We ran r²SCAN on a Si vacancy with added 3 H near the interface of Si2N2O on Si(001) (3.5 Å into the Si from interface 1) (remark: one site in one model; one charge is only metastable; an unsure charge correction; a broken-symmetry spin state; the same calculation in HSE06 missed its lab check) and found that its ε(+2/+1) − E_VBM, Si is -0.01 eV.